Ge2Si3C3Sn2 in P3m1, neutral Si-on-Ge antisite (3-fold site), 30-atom cell, from the pure elements | SevenNet-0 (machine-learned potential) | formation energy 0.04 eV
Bi2Pd in I4/mmm, neutral Bi vacancy, 27-atom cell, Pd-rich | r²SCAN+D3(BJ) | formation energy 0.21 eV
ordered Ge0.375Si0.625 in Cm, neutral germanium-on-silicon antisite (site 2 of 5), supercell size: 32 atoms, chemical potential limit: Si-rich | DFT-PBE (remark: doubtful: it includes the strain energy of another functional's geometry) | formation energy -0.03 eV
TiMoAl10 in P312, neutral Ti-on-Al antisite (site 4 of 5), 36-atom cell, from the pure elements | PET-OMat-S (machine-learned potential) | formation energy -0.42 eV
Cd3SeTe2 in I-4m2, neutral Cd vacancy (next to 4 Te), 30-atom cell, from the pure elements | MACE-MPA-0 (machine-learned potential) | formation energy 1.30 eV
GeSSe in P3m1, neutral selenium-on-sulfur antisite (site 1 of 2), 24-atom cell, chemical potentials of the pure elements | LAK (remark: doubtful: it includes the strain energy of another functional's geometry) | formation energy 0.37 eV
rutile-type SiO2, neutral interstitial oxygen, -3.6% biaxial (001) strain, 24-atom supercell, Si-rich conditions | PET-OMat-S (machine-learned potential) | formation energy 9.96 eV
ordered Si0.5Sn0.5 in F-43m, neutral lithium at an interstitial site, supercell size: 32 atoms, chemical potential limit: Si-rich | PW91 (remark: doubtful: it includes the strain energy of another functional's geometry) | formation energy 0.33 eV
TiNiGe in Pnma, neutral Ni vacancy, 24-atom cell, from the pure elements | DFT-PBEsol | formation energy 1.79 eV
Ta in Im-3m, neutral single vacancy, 32-atom cell, chemical potentials of the pure elements | DFT-PBEsol | formation energy 3.03 eV [experiment: Ta (Im-3m): vacancy formation energy 2.9 eV]
Ga3AlAs4 in Pm, neutral Ga vacancy (site 5 of 6), 32-atom cell, from the pure elements | PET-MAD-S 1.6 (machine-learned potential) | formation energy 3.61 eV
GaAl2PAs2 in P3m1, neutral vacant arsenic site (next to 4 Al), +1.5% biaxial strain in the (0001) plane of the ordered structure, 24-atom supercell, referenced to the pure elements | MACE-MPA-0+D3(BJ) (machine-learned potential) | formation energy 3.60 eV
rhombohedral BiAlO3 in R3c, neutral aluminum-on-bismuth antisite, 40-atom cell, chemical potentials of the pure elements | SevenNet-0+D3(BJ) (machine-learned potential) | formation energy -2.08 eV
CrTiHfN3 in Imm2, neutral vacant hafnium site, 30-atom cell, chemical potentials of the pure elements | r²SCAN+rVV10 (remark: doubtful: it includes the strain energy of another functional's geometry) | formation energy 2.93 eV
Si7Ge in Cm, neutral Si vacancy (site 7 of 7), 32-atom cell, Ge-rich | DFT-PBEsol (remark: doubtful: the cell, or its vacuum, may be too small for this result) | formation energy 2.67 eV
Ga2Al3As3Sb2 in Cm, neutral vacant arsenic site (site 3 of 3), 30-atom cell, chemical potentials of the pure elements | DFT (LDA) (remark: doubtful: it includes the strain energy of another functional's geometry) | formation energy 3.14 eV